Formula	Space group	Method	Remark	Highest phonon wavenumber at q = 0 (without LO–TO splitting) [cm⁻¹]
HfMg2O6Sn	R3	DFT (r2SCAN)	without LO-TO splitting	735
Sr2PN3	Cmce	DFT (r2SCAN)	without LO-TO splitting	1001
K4MnBr6	R-3c	r²SCAN+U+rVV10	without LO-TO splitting	181
As2Ba2OZn2	P6_3/mmc	DFT (r2SCAN)	without LO-TO splitting	457
CdMgS2	I4_1/amd	DFT (r2SCAN)	without LO-TO splitting	284
FFeNbO3	P2_1/m	r²SCAN+U	without LO-TO splitting	918
RbS3	P-1	r²SCAN+rVV10	without LO-TO splitting	575
Ba2CuGaS4	P2_1/m	DFT (r2SCAN)	without LO-TO splitting	377